First-principles data

Within GGA-PBEsol, diffusion of the pair of substitutional C and a vacancy on N sites along the (10-12) twin boundary in WC-type TaN (remark: not checked against measurements) is found to have a segregation energy relative to the same defect in bulk TaN (negative = favourable) of -1.58 eV.